Simulation summary

RbSeF6 [R-3m]
functional: DFT (r2SCAN)
net magnetic moment: 0.0 μB per atom

BaSr₃Zn [Pm3̄m]
functional: DFT (r2SCAN)
net magnetic moment: 0.0 μB per atom

RhPd₂Au [R3̄m]
functional: DFT (r2SCAN)
net magnetic moment: 0.5 μB per atom

CrV3S6 [P6322]
functional: DFT (r2SCAN)
net magnetic moment: 0.3 μB per atom

YZrAs [P4/nmm]
functional: DFT (r2SCAN)
net magnetic moment: 0.2 μB per atom

BaSr₉Ca₄ [P6₃/mmc]
functional: DFT (r2SCAN)
net magnetic moment: 0.0 μB per atom

La₁₀Ga₅Cl₄ [I4/mcm]
functional: r2SCAN+rVV10
net magnetic moment: 0.0 μB per atom

MgNi₄O₈ [R3̄m]
functional: r2SCAN+U
net magnetic moment: 0.0 μB per atom